According to r²SCAN, Ge_Si-Cu_i in alpha-quartz SiO2 [P3221, #154] (charge +1, atom: O with 1 Si at 1.66 Å, 1 Ge at 1.79 Å and 1 Cu at 1.92 Å, 1.8 Å from the defect) has a net Bader charge on O in the ground state of -1.44 e and a defect-induced change in the Bader charge on oxygen of 0.19 e.
At the r²SCAN level, Y_Al-H_i in alpha-Al2O3 [R-3c, #167] (charge -1, atom: O with 3 Al at 1.82 to 1.93 Å and 1 Y at 2.10 Å, 2.1 Å from the defect) shows a net Bader charge on O in the ground state of -1.61 e and a defect-induced change in the Bader charge on oxygen of 0.06 e.
At the r2SCAN on r2SCAN+rVV10 geometries level, a surface O atom (bonded to H, and to Si of the adsorbate; donating an H bond to O; 1.5 Å above the adsorbate-free surface's top heavy atom) beside reacted SiH2 (turned into H3OSi (with OH from the slab, on Si)) on Si(100)(2×1) with 0.5 ML OH and 0.5 ML H paired on each dimer, with OH confined to one side of the row (0.85 nm⁻² coverage) (remark: the surface is metastable, as it has a lower form; other products may be lower) shows a net Bader charge of the oxygen atom in the ground state of -1.48 e and a Bader charge of O with the core hole (hole charge included) of -0.86 e.
At the r2SCAN on r2SCAN+rVV10 geometries level, an O atom (in C2H6AlO; bonded to H and Al, and to La of the surface; accepting 2 H bonds from O) of the adsorbed product of the step O-AlEt2* + H2O → O-AlEt(OH)* + C2H6 (earlier: AlEt3 monomer binds at O-H and loses Et as C2H6) on hydroxylated hexagonal La2O3(0001) (10.0 OH/nm²) (0.83 nm⁻² coverage) (remark: one of several forms of this termination; the surface is metastable, as it has a lower form; the product may have lower forms; a little less sure, as it converged slowly) shows a Bader charge of O with the core hole (hole charge included) of -0.84 e and a number of electrons gained by the adsorbate on core-hole formation from Bader analysis, which overestimates the charge transfer of 0.15.